DFT results

crystal & symmetry & functional & remark & enthalpy of formation [eV per atom] & expt. \\
\hline
BaZrNi$_8$Sn$_2$ & #65 & RPBE & doubtful: it includes the strain energy of another functional's geometry & -0.13 & - \\
CaPbZr2O6 & Pmm2 & DFT-r2SCAN & doubtful: it includes the strain energy of another functional's geometry & -3.13 & - \\
low quartz (silica) & - & DFT (LDA) & doubtful: it includes the strain energy of another functional's geometry & -3.17 & formation enthalpy = -910.7 kJ/mol (alpha quartz, single crystal, 298.15 K) \\
Hf$_2$N$_2$O & #2 & SevenNet-l3i5+D3(BJ) (machine-learned potential) & - & -2.28 & - \\
HfZrTi2Si8 & C222 & LAK & doubtful: it includes the strain energy of another functional's geometry & -0.35 & - \\
GaAl$_2$Sb$_2$As & #156 & revPBE & doubtful: it includes the strain energy of another functional's geometry & -0.24 & - \\
AgTl & #123 & DFT-PBE & - & 0.16 & - \\
Mn$_3$Zn$_2$Ga & #123 & PET-OMat-S (machine-learned potential) & - & -0.04 & - \\